{"formula": "Sc4FeZn", "sg": "C2/c", "xc": "r2SCAN", "bare plasma frequency ω_pl [eV]": 1.49, "Fermi-surface rms average of v_F [×10⁵ m/s]": 1.61, "bulk resistivity × electron mean free path [×10⁻¹⁶ Ω m²]": 38.2, "smallest principal plasma frequency [eV]": 0.91, "maximum Drude plasma frequency [eV]": 1.86, "resistivity × MFP along the best axis [×10⁻¹⁶ Ω m²]": 26.0}
{"formula": "YScIr2Ga4", "sg": "Amm2", "xc": "r2SCAN", "bare plasma frequency ω_pl [eV]": 4.66, "Fermi-surface rms average of v_F [×10⁵ m/s]": 5.06, "bulk resistivity × electron mean free path [×10⁻¹⁶ Ω m²]": 12.3, "smallest principal plasma frequency [eV]": 4.27, "maximum Drude plasma frequency [eV]": 5.35, "resistivity × MFP along the best axis [×10⁻¹⁶ Ω m²]": 9.74}
{"formula": "CoNb6As2", "sg": "P-62m", "xc": "r2SCAN", "bare plasma frequency ω_pl [eV]": 3.15, "Fermi-surface rms average of v_F [×10⁵ m/s]": 2.73, "bulk resistivity × electron mean free path [×10⁻¹⁶ Ω m²]": 14.5, "smallest principal plasma frequency [eV]": 3.01, "maximum Drude plasma frequency [eV]": 3.41, "resistivity × MFP along the best axis [×10⁻¹⁶ Ω m²]": 11.8}
{"formula": "NiMg4", "sg": "Ibam", "xc": "r2SCAN", "bare plasma frequency ω_pl [eV]": 5.07, "Fermi-surface rms average of v_F [×10⁵ m/s]": 7.39, "bulk resistivity × electron mean free path [×10⁻¹⁶ Ω m²]": 15.1, "smallest principal plasma frequency [eV]": 4.27, "maximum Drude plasma frequency [eV]": 5.99, "resistivity × MFP along the best axis [×10⁻¹⁶ Ω m²]": 11.4}
{"formula": "AuCo6Y12", "sg": "Im-3", "xc": "r2SCAN", "bare plasma frequency ω_pl [eV]": 1.54, "Fermi-surface rms average of v_F [×10⁵ m/s]": 1.59, "bulk resistivity × electron mean free path [×10⁻¹⁶ Ω m²]": 38.0, "current spin polarization [%]": -5}
{"formula": "IrMoHf2", "sg": "P4/mmm", "xc": "r2SCAN", "bare plasma frequency ω_pl [eV]": 4.61, "Fermi-surface rms average of v_F [×10⁵ m/s]": 4.40, "bulk resistivity × electron mean free path [×10⁻¹⁶ Ω m²]": 11.2, "smallest principal plasma frequency [eV]": 4.04, "maximum Drude plasma frequency [eV]": 4.87, "resistivity × MFP along the best axis [×10⁻¹⁶ Ω m²]": 9.67}
{"formula": "Ni2Hf4SbAs", "sg": "Pm", "xc": "r2SCAN", "bare plasma frequency ω_pl [eV]": 2.89, "Fermi-surface rms average of v_F [×10⁵ m/s]": 2.96, "bulk resistivity × electron mean free path [×10⁻¹⁶ Ω m²]": 19.6, "smallest principal plasma frequency [eV]": 1.79, "maximum Drude plasma frequency [eV]": 4.04, "resistivity × MFP along the best axis [×10⁻¹⁶ Ω m²]": 11.1}
{"formula": "In5Pd6Ca", "sg": "Cmmm", "xc": "r2SCAN", "bare plasma frequency ω_pl [eV]": 5.94, "Fermi-surface rms average of v_F [×10⁵ m/s]": 8.71, "bulk resistivity × electron mean free path [×10⁻¹⁶ Ω m²]": 12.4, "smallest principal plasma frequency [eV]": 5.60, "maximum Drude plasma frequency [eV]": 6.41, "resistivity × MFP along the best axis [×10⁻¹⁶ Ω m²]": 11.0}
{"formula": "Sc2HfAuN", "sg": "P4/mmm", "xc": "r2SCAN", "bare plasma frequency ω_pl [eV]": 2.42, "Fermi-surface rms average of v_F [×10⁵ m/s]": 3.06, "bulk resistivity × electron mean free path [×10⁻¹⁶ Ω m²]": 31.0, "smallest principal plasma frequency [eV]": 2.36, "maximum Drude plasma frequency [eV]": 2.55, "resistivity × MFP along the best axis [×10⁻¹⁶ Ω m²]": 30.9}
{"formula": "Ni2Ca3As4", "sg": "C2/m", "xc": "r2SCAN", "bare plasma frequency ω_pl [eV]": 2.72, "Fermi-surface rms average of v_F [×10⁵ m/s]": 3.88, "bulk resistivity × electron mean free path [×10⁻¹⁶ Ω m²]": 28.7, "smallest principal plasma frequency [eV]": 1.49, "maximum Drude plasma frequency [eV]": 3.64, "resistivity × MFP along the best axis [×10⁻¹⁶ Ω m²]": 19.1}
{"formula": "Ni4Sr3As4", "sg": "Immm", "xc": "r2SCAN", "bare plasma frequency ω_pl [eV]": 3.05, "Fermi-surface rms average of v_F [×10⁵ m/s]": 3.30, "bulk resistivity × electron mean free path [×10⁻¹⁶ Ω m²]": 18.6, "smallest principal plasma frequency [eV]": 2.35, "maximum Drude plasma frequency [eV]": 3.69, "resistivity × MFP along the best axis [×10⁻¹⁶ Ω m²]": 13.9}
{"formula": "Zn4CaBa3", "sg": "P4/mmm", "xc": "r2SCAN", "bare plasma frequency ω_pl [eV]": 4.24, "Fermi-surface rms average of v_F [×10⁵ m/s]": 5.44, "bulk resistivity × electron mean free path [×10⁻¹⁶ Ω m²]": 15.6, "smallest principal plasma frequency [eV]": 3.68, "maximum Drude plasma frequency [eV]": 4.50, "resistivity × MFP along the best axis [×10⁻¹⁶ Ω m²]": 13.5}
{"formula": "Pt5MnSb", "sg": "P4/mmm", "xc": "r2SCAN", "bare plasma frequency ω_pl [eV]": 4.91, "Fermi-surface rms average of v_F [×10⁵ m/s]": 6.11, "bulk resistivity × electron mean free path [×10⁻¹⁶ Ω m²]": 14.1, "current spin polarization [%]": 43}
{"formula": "SrAlSn3", "sg": "I4mm", "xc": "r2SCAN", "bare plasma frequency ω_pl [eV]": 5.98, "Fermi-surface rms average of v_F [×10⁵ m/s]": 11.0, "bulk resistivity × electron mean free path [×10⁻¹⁶ Ω m²]": 16.1, "smallest principal plasma frequency [eV]": 1.70, "maximum Drude plasma frequency [eV]": 7.23, "resistivity × MFP along the best axis [×10⁻¹⁶ Ω m²]": 11.2}
{"formula": "Zn9Co2Zr3", "sg": "Immm", "xc": "r2SCAN", "bare plasma frequency ω_pl [eV]": 3.25, "Fermi-surface rms average of v_F [×10⁵ m/s]": 3.58, "bulk resistivity × electron mean free path [×10⁻¹⁶ Ω m²]": 18.4, "smallest principal plasma frequency [eV]": 2.55, "maximum Drude plasma frequency [eV]": 3.55, "resistivity × MFP along the best axis [×10⁻¹⁶ Ω m²]": 15.5}
{"formula": "Ga6Sc2Ca", "sg": "P6/mmm", "xc": "r2SCAN", "bare plasma frequency ω_pl [eV]": 4.80, "Fermi-surface rms average of v_F [×10⁵ m/s]": 6.44, "bulk resistivity × electron mean free path [×10⁻¹⁶ Ω m²]": 14.1, "smallest principal plasma frequency [eV]": 4.22, "maximum Drude plasma frequency [eV]": 5.78, "resistivity × MFP along the best axis [×10⁻¹⁶ Ω m²]": 10.1}